DFT results

| Crystal | Symmetry | Theory | Formation energy [eV per atom] |
|---|---|---|---|
| In$_2$B$_2$AsP$_3$ | Pm | RPA@r2SCAN | -0.03 |